Simulation summary

crystal, system, functional, remark, result
single W adatom on a pseudomorphic Au monolayer on W(110), -, transition-state theory on PBEsol with r2SCAN+rVV10's prefactor, "not checked against measurements; the adatom is metastable, as it's lower once it enters or rearranges the surface; functionals disagree on its spin; the added element's arrangement is assumed", "rate constant k_hop(25 °C) per path, easiest direction 6.2 s⁻¹; rate constant k_hop(100 °C) per path, easiest direction 1300 s⁻¹; rate constant k_hop(250 °C) per path, easiest direction 580000 s⁻¹; rate constant k_hop(400 °C) per path, easiest direction 1.7e+07 s⁻¹"
bare Ir(111) surface, "C atom (bonded to 3 H and C; C-C 1.53 Å) of intact adsorbed AlEt3, θ = 0.98 nm⁻²", r2SCAN on r2SCAN+rVV10 geometries, "partly dissociated, with a bond stretched by over 18%", "ground-state QTAIM charge of C 0.07 e; Q_Bader of C (final state, incl. core-hole charge) -1.09 e; screening electrons gained by the adsorbate with the core hole (Bader count, which overstates charge transfer) 0.42"
CH3NCH2 adsorbed on Si-terminated C49-TiSi2(021) (axes a < c < b), -, r2SCAN+rVV10//rev-vdW-DF2, the same calculation in rev-vdW-DF2 missed its lab check on binding energies, Gibbs adsorption energy within the harmonic approximation at 200 °C and 10 Pa -0.49 eV; Gibbs adsorption energy within the harmonic approximation at 300 °C and 10 Pa -0.21 eV; Gibbs adsorption energy within the harmonic approximation at 400 °C and 10 Pa 0.07 eV
H:Si(001)-2×1, "band of the wag of BH2 bonded to two Ge (one mode per cell) at the reacting site after the step BH3(g) + H* → BH2* + H2(g) (at a surface Ge atom next to Ge), supercell cross-section 2.4 nm²", DFT-PBEsol, not checked against measurements; the product may have lower forms, infrared band strength per cell for out-of-plane polarisation 2.8 km/mol
low-density a-InGaZnO4 model with ρ = 4.75 g·cm⁻³, "O atom (bonded to 2 In, 1 Ga and 1 Zn; to 2 In and 1 Zn without the defect; 3.03 Å from the defect) at interstitial H (charge -1; as a hydroxyl; nearest metals Zn at 2.4 Å, In at 2.7 Å, Ga at 3.0 Å, Zn at 3.4 Å and Zn at 4.0 Å)", DFT (r2SCAN), "such values missed their lab check; a learned potential made the glass; metals trap two of the electrons, and in HSE06 such forms are almost never as stable as charge +1; includes a lasting rearrangement of the glass", C_Q (e²qQ/h) of ¹⁷O 3.70 MHz; asymmetry parameter η of the electric field gradient tensor 0.34
amorphous phase of In-Ga-Zn-O with 1:1:4 cation stoichiometry, "O atom (bonded to 2 In and 1 Zn; 3.35 Å from the defect) at interstitial H (charge +1; as a hydroxyl; nearest metals Ga at 2.4 Å, Zn at 2.6 Å, In at 2.6 Å, Ga at 3.1 Å and Ga at 3.5 Å)", LAK on r2SCAN geometries, such values missed their lab check; a learned potential made the glass, C_Q (e²qQ/h) of ¹⁷O 5.47 MHz
an extra Cu atom in amorphous Ta2O5, "charge +2, mean over cells", r2SCAN+rVV10 on r2SCAN geometries, not checked against measurements; a learned potential made the glass, migration barrier over 10 Å from the lowest-energy site 1.62 eV
"OSiMe3/OH-terminated a-SiO2 (2.1 and 2.1 groups/nm², respectively)", "band of the O-H stretch of weakly hydrogen-bonded OH bonded to Si (2 modes per cell), supercell cross-section 1.5 nm²", DFT-PBEsol, "not checked against measurements; one small patch, and a learned potential made the glass; rough, from few k-points", in-plane IR intensity per cell (x + y) 940 km/mol